When monoclinic V2MoO8 [C2, monoclinic] is calculated with MACE-MPA-0 (machine-learned potential), the compression modulus is 56 GPa.

We ran GGA-PBEsol on HfLi4Zn [F-43m] and found that its compression modulus is 41 GPa.